Computed values

At the rev-vdW-DF2 level, the band of the antisymmetric C-H stretch of CH2 bonded to C and O (mixed with the antisymmetric C-H stretch of CH3 bonded to C; one mode per cell) at the reacting site after the step O-H* + SiMe3(OEt) → O-SiMe2(OEt)* + CH4 on OH-terminated amorphous SiO$_{2}$ (4.1 OH nm⁻²) (simulation cell of 1.5 nm²) (remark: not checked against measurements; one small patch, and a learned potential made the glass; the product may have lower forms) shows an infrared intensity (per cell, field normal to the surface) of 0.3 km/mol.

At the r2SCAN+rVV10 level, the band of the Si-N stretch of NH2 bonded to Hf and Si (2 modes per cell) at the reacting site after the step N-HfCl(NH2)2* + NH3 → N-Hf(NH2)3* + HCl (earlier: HfCl4 binds at N-H and loses Cl as HCl, then NH3 replaces the grafted group's Cl with NH2, releasing HCl (twice)) on (0001) surface of β-Si$_{3}$N$_{4}$ bearing 6.0 NH$_{2}$ and 6.0 NH per square nanometer (simulation cell of 1.5 nm²) (remark: not checked against measurements; the product may have lower forms; less sure, as it couples to atoms that were held) shows an infrared intensity (per cell, field normal to the surface) of 14 km/mol.

According to PBEsol, the band of the rock of CH3 bonded to Si (the 3rd highest in wavenumber of 3 such; one mode per cell) at the reacting site after the step Si-H* + SiMe3(NMe2) → Si-SiMe3* + HNMe2 on Si(100)-(2×1), with one H on each dimer atom (1.2 nm² cell) (remark: not checked against measurements; the product may have lower forms; rough, from few k-points) has an infrared intensity (per cell, summed over both in-plane directions) of 0.5 km/mol.